{"compound": "cubic SbK3", "space_group": "Fm-3m", "method": "PBE+D4", "lowest optical phonon at the zone centre (negative if imaginary) [cm⁻¹]": 60.71}
{"compound": "CdSnN2", "space_group": "R3m", "method": "DFT (LDA)", "density of states within about 0.2 eV of the Fermi level [states/eV per atom]": 0.159, "mean Fermi velocity [10⁵ m/s]": 1.906}
{"compound": "BaPbTi2O6", "space_group": "I4mm", "method": "HSEsol", "calculated smallest direct gap [eV]": 3.453}
{"compound": "TiTaCN", "space_group": "P4/mmm", "method": "PET-MAD-S 1.6 (machine-learned potential)", "remark": "without LO-TO splitting", "top optical phonon [cm-1]": 571}
{"compound": "CdMg", "space_group": "P-6m2", "method": "DFT-PBEsol", "density [g/cm³]": 5.397, "mean distance to the nearest neighbour [Å]": 3.000, "lattice constant a [Å]": 3.208, "lattice constant c [Å]": 4.719, "mean distance from the Mg site to its 12 nearest neighbours [Å]": 3.104}
{"compound": "Mg2CrSO8", "space_group": "Amm2", "method": "CHGNet 0.3.0 (machine-learned potential)", "remark": "without LO-TO splitting", "top optical phonon [cm-1]": 1033}
{"compound": "WMo5N6", "space_group": "P-3m1", "method": "DFT-PBE", "lattice constant a [Å]": 2.858, "lattice constant c [Å]": 17.15, "density [g/cm³]": 10.24, "mean distance to the nearest neighbour [Å]": 2.177, "shortest distance from W to its first shell of neighbours [Å]": 2.179, "longest distance from W to its first shell of neighbours [Å]": 2.179}
{"compound": "CsCl-type CuZr", "method": "PET-MAD-S 1.6 (machine-learned potential)", "energy of formation [eV/atom]": -0.10}
{"compound": "stannite Cu2MnSnSe4", "space_group": "I-42m", "method": "DFT-r2SCAN", "net moment [μB/atom]": 0.61}
{"compound": "BaSrZr2O6", "space_group": "I-42m", "method": "SevenNet-l3i5 (machine-learned potential)", "lowest optical phonon at the zone centre (negative if imaginary) [cm⁻¹]": -63.51}
{"compound": "Sr2ZrSnO6", "space_group": "I4/m", "method": "DFT-PBE", "lattice constant a [Å]": 5.784, "lattice constant c [Å]": 8.330, "density [g/cm³]": 5.734, "mean distance to the nearest neighbour [Å]": 2.192}
{"compound": "C5Si", "space_group": "P3m1", "system": "(0001)-plane biaxial strain: +0.75%", "method": "DFT-PBEsol", "lattice constant a [Å]": 2.735, "lattice constant c [Å]": 6.743, "density [g/cm³]": 3.349, "mean distance to the nearest neighbour [Å]": 1.588, "shortest distance from C to its first shell of neighbours [Å]": 1.527, "longest distance from C to its first shell of neighbours [Å]": 1.661}